Calculated properties

Calculations on gaseous Sn(NEtMe)4 (name: tetrakis(ethylmethylamido)tin) with ωB97M-V//ωB97X-D3(BJ) yield a share of the extra electron's orbital in the relaxed anion that lies outside the free atoms' occupied shells of 4 % and a root-mean-square radius of the extra electron's orbital in the relaxed anion of 2.2 Å.

Calculations on the point defect H_i in Al7BN8 (Cm) (ordered phase of the alloy) with DD-RSH-CAM (remark: a lower state may be missing; this method missed its lab check) yield a highest stable charge of 1 e and a lowest stable charge of -1 e.